Computed values

HfZrSn<sub>2</sub>S<sub>8</sub> [Pm, no. 6], atomically thin sheet, 2 layers / r2SCAN+D3(BJ) / average nearest-neighbor distance: 2.539 Å / vertical height h between the lowest and highest atoms: 8.968 Å / average layer-to-layer distance: 5.952 Å
Cu<sub>4</sub>TiS<sub>4</sub>(001) [I-42m, no. 121], 15.7 Å film / PBEsol / average nearest-neighbor distance: 2.283 Å / height difference between the highest and lowest nuclei in the film: 13.25 Å / shortest interatomic distance d<sub>min</sub>: 2.265 Å
C49-TiSi<sub>2</sub>(100), 7.1 Å film / PBE / specific surface energy: 2.0 J m-2
B82-Zr<sub>2</sub>Al(11-20) [P6<sub>3</sub>/mmc, no. 194], 7.3 Å film / PBE / E<sub>vac</sub> − E<sub>F</sub>: 3.8 eV
Sc<sub>4</sub>InN<sub>5</sub> [I4/mmm, no. 139], Cd atom occupying an In lattice site (CdIn), 1 in 5 / r²SCAN / a-axis lattice constant: 3.205 Å / lattice parameter c: 22.89 Å / average nearest-neighbor distance at the 6-coordinate dopant site: 2.370 Å / change in average atomic volume: 0.264 %
InGa<sub>2</sub>N<sub>2</sub>Sb [Cm, no. 8] / PBEsol / a-axis lattice constant: 6.167 Å / unit-cell parameter b: 12.18 Å / lattice parameter c: 3.174 Å
Ta<sub>2</sub>O<sub>5</sub> [Cmmm, no. 65], Cl atom occupying an O lattice site (ClO) (site 3 of 3), 1 in 20 / MACE-MPA-0 (machine-learned potential) / ΔE<sub>sub</sub>: 2.7 eV
Ba<sub>4</sub>Se<sub>3</sub>S<sub>5</sub> [P1, no. 1], As atom occupying a S lattice site (AsS) (site 4 of 5), 1 in 15 / PBE+D3(BJ) (remark: doubtful: it includes the strain energy of another functional's geometry) / ΔE<sub>sub</sub>: 1.7 eV